formula	functional	remark	result
elementary step CH₃CH₂OH* + * → CH₃CH₂O* + H* on Cu(111)	r²SCAN+rVV10//rev-vdW-DF2	the same calculation in rev-vdW-DF2 missed its lab check	activation barrier from the adsorbed reactant 1.07 eV; energy of the transition state relative to the gas-phase reactant 0.40 eV
bond scission of adsorbed Ru(CO)₂ that gives Ru(CO)* and CO* on the Al-terminated (100) surface of RuAl	r²SCAN+rVV10//rev-vdW-DF2	the same calculation in rev-vdW-DF2 missed its lab check	activation barrier from the adsorbed reactant 2.22 eV
I dissociation step SiI₃OC(CH₃)(CHC(CH₃)(O))(ad) → SiI₂OC(CH₃)(CHC(CH₃)(O))(ad) + I(ad) on the Si-terminated IrSi(011) slab (bulk cell with b < a < c)	RPBE//rev-vdW-DF2	a lower, chelated state may have been missed; the barrier may be too low, as DFT didn't follow the whole path	activation barrier from the adsorbed reactant 0.35 eV
elementary step CH₃CH* + * → CH₃C* + H* on Ru(101̄1)	r²SCAN+rVV10//rev-vdW-DF2	the same calculation in rev-vdW-DF2 missed its lab check	activation barrier from the adsorbed reactant 0.05 eV